Calculated properties

| Formula | Space group | Theory | Result |
|---|---|---|---|
| Rh$_{3}$YbC | Pm$\bar{3}$m | r²SCAN | largest sphere-integrated spin magnetisation 0.60 μ_B |
| Pt$_{9}$Mn$_{2}$Mg | P4/mmm | r²SCAN | largest sphere-integrated spin magnetisation 4.05 μ_B |
| C$_{12}$H$_{12}$Br$_{6}$N$_{6}$Re | P$\bar{1}$ | r2SCAN+rVV10 | largest sphere-integrated spin magnetisation 1.97 μ_B |
| TiCoRuGe | F-43m | r²SCAN | largest sphere-integrated spin magnetisation 1.33 μ_B |
| CeLaH$_{2}$Se$_{2}$ | P$\bar{6}$m2 | r²SCAN | largest sphere-integrated spin magnetisation 0.93 μ_B |
| Rb3PbNp2O9 | P-3m1 | r2SCAN+U | largest sphere-integrated spin magnetisation 1.25 μ_B |
| VTi$_{2}$Zr | P4/mmm | r²SCAN | largest sphere-integrated spin magnetisation 2.18 μ_B |
| CoRaF$_{4}$ | P2$_{1}$ | r2SCAN+U | largest sphere-integrated spin magnetisation 2.60 μ_B; energy of the lowest competing magnetic order relative to the lowest altermagnetic order -11 meV per magnetic atom |
| NbIrMgO$_{6}$ | P4$_{2}$nm | r²SCAN | largest sphere-integrated spin magnetisation 0.75 μ_B; energy of the lowest competing magnetic order relative to the lowest altermagnetic order -34 meV per magnetic atom |
| CsMnS$_{3}$C$_{3}$N$_{3}$ | P2$_{1}$/c | r²SCAN | largest sphere-integrated spin magnetisation 4.09 μ_B; energy of the lowest competing magnetic order relative to the lowest altermagnetic order -17 meV per magnetic atom |
| trititanium aluminide (Ti$_{3}$Al) | Pmmn | r²SCAN | largest sphere-integrated spin magnetisation 0.38 μ_B |
| ZnPd$_{5}$V | P4/mmm | r²SCAN | largest sphere-integrated spin magnetisation 1.54 μ_B |
| Ba3MgRe2O9 | P-3m1 | r²SCAN | largest sphere-integrated spin magnetisation 0.69 μ_B |
| FeRh5Al6 | Immm | r²SCAN | largest sphere-integrated spin magnetisation 0.51 μ_B |
| Cr$_{2}$Li$_{2}$Si$_{4}$O$_{11}$ | P$\bar{1}$ | r2SCAN+U | largest sphere-integrated spin magnetisation 3.06 μ_B |
| Sn$_{3}$GaTi$_{5}$ | P6$_{3}$/mcm | r²SCAN | largest sphere-integrated spin magnetisation 0.30 μ_B |